Computed values

r2SCAN+D3(BJ) run on Hf3Zr2S4Se6 (Cm, #8), 2D slab, 1 layer thick finished: electron affinity = 5.10 eV
HSE run on Hg3Zn2SeTe4 (Imm2, #44), (010)-oriented surface, thickness t = 6.6 Å finished: electron affinity = 3.83 eV
sX-LDA run on NaCaP (F-43m), (110) surface, 4.7 Å film finished: electron affinity = 2.60 eV
LDA run on KSnBr3 (Cmcm, #63), (100)-oriented surface, thickness t = 4.3 Å finished: electron affinity = 3.03 eV
LDA run on In4AlPAs4 (I-4m2, #119), (100)-oriented surface, thickness t = 4.2 Å finished: electron affinity = 3.88 eV
SCAN+rVV10 run on Al2SiS (I-42d, #122), (110)-oriented surface, thickness t = 3.9 Å finished: electron affinity = 3.75 eV
GGA-PBEsol run on ScAlTa2O8 (Cmmm), (010) surface, 10.1 Å film finished: electron affinity = 4.90 eV
r²SCAN run on Sr4PbSe5 (I4/m, #87), (100)-oriented surface, thickness t = 4.9 Å finished: electron affinity = 3.13 eV